Simulation summary

According to r²SCAN ΔSCF, a pair made of a F-for-O substitution and a vacancy on the Hf sublattice in hafnon (HfSiO4) (charge -3, atom: Hf with 7 O at 1.96 to 2.33 Å and 1 F at 2.40 Å, 2.4 Å from the defect) (remark: such values missed their lab check, which had only other elements; the frozen core may make Hf's shifts 10 to 20% too large) has a Hf 4f binding energy shift with respect to the pristine bulk of -0.72 eV, a Hf 4f BE shift due to initial-state effects, relative to the perfect lattice of -0.76 eV and a final-state contribution to the Hf 4f core-level shift relative to the perfect crystal of 0.04 eV.
At the r²SCAN ΔSCF on HSE06 geometries level, a Hf atom (bonded to 7 O at 2.07 to 2.25 Å; 5.8 Å from the defect's centre; 3.7 Å into the orthorhombic Hf0.5Zr0.5O2 from the interface) at interstitial H (charge +1; 3.9 Å into the orthorhombic Hf0.5Zr0.5O2 from the interface) in a stack of (100)-oriented orthorhombic Hf0.5Zr0.5O2 on amorphous SiO2 (remark: atoms' shifts narrowly missed their lab check; one small model of the interface; the alloy is an ordered stand-in; the frozen core made Hf's shifts 21% too large in test molecules) shows a change in the same atom's Hf 4f binding energy on introducing the defect of 0.12 eV.
According to r²SCAN ΔSCF on HSE06 geometries, a Hf atom (bonded to 5 O at 1.94 to 2.18 Å; 2.2 Å from the defect's centre; 0.4 Å into the amorphous SiO2 from the SiO2/HfO2 interface nearest the channel's upper face) at an O vacancy (charge 0; 1.0 Å into the amorphous SiO2 from the SiO2/HfO2 interface nearest the channel's upper face) in a stack of HfO2 on SiO2/Si(110) (remark: atoms' shifts narrowly missed their lab check; one small model of the interface; a final state kept from drawing electrons into an empty level; the frozen core made Hf's shifts 21% too large in test molecules; includes this model's interface dipole) has a Hf 4f XPS peak shift toward higher binding energy from the average position inside the amorphous HfO2 before the defect is introduced of 0.28 eV.
At the HSE06 ΔSCF on r²SCAN geometries level, a pair made of a S-for-O substitution and Cu at an interstitial site in baddeleyite-type HfO2 (charge +1, on the O site with 3 Hf at 2.04 to 2.14 Å, atom: Hf with 6 O at 2.06 to 2.31 Å, 1 S at 2.43 Å and 1 Cu at 2.66 Å, 2.4 Å from the defect) (remark: such values missed their lab check, which had only other elements; the frozen core may make Hf's shifts 10 to 20% too large) shows a Hf 4f binding energy shift with respect to the pristine bulk of -0.05 eV.